Simulation summary

With hybrid DFT (HSE06), we obtain for a polar-face SiO2/4H-SiC structure with one Si atom near the interface replaced by P (1.4 Å into the 4H-SiC from interface 2, the C face, (000-1), of 4H-SiC against SiO2, at a site bonded to 4 C) (remark: one site in one model; one charge is only metastable; this method missed its lab check) a trap energy ET − EV for the +1/-1 transition, with EV of 4H-SiC of 3.93 eV, an EC − ε(+1/-1) of 4H-SiC of -0.80 eV, a defect level (+1/-1) above EV of a-SiO2 of 6.30 eV and a depth of the (+1/-1) defect level below the conduction band edge of amorphous SiO2 of 1.17 eV.